HSE06 run on α-quartz germania (P3_121, no. 152) finished: calculated band-gap energy = 5.47 eV; vs expt.: band gap 6.6 eV (hexagonal, quartz type)
r2SCAN run on Mo3RbSe3 (P6_3/m, no. 176) finished: compression modulus = 33 GPa
HSE06 run on Ca4AsBr5 (C2/m, no. 12) finished: calculated lowest direct bandgap = 2.75 eV
diffusion Monte Carlo on cohesion (with LDA's fixed nodes, against r2SCAN) run on pekovite (SrSi2B2O8) finished: cohesive energy correction ΔE_coh from diffusion quantum Monte Carlo = -0.03 eV per atom
r2SCAN run on AlZnAsSe (Pmm2, no. 25) finished: calculated band-gap energy = 1.56 eV
r2SCAN run on orthorhombic Mn2B (Fddd), (130) surface finished: surface energy σ = 2.64 J/m2
r2SCAN run on Au15Sc (Im-3m, no. 229) finished: net magnetization = 0.00 Bohr magnetons per atom
r2SCAN run on tetragonal spinel Rh2CuO4, (001)-oriented surface finished: E_vac − E_F = 4.73 eV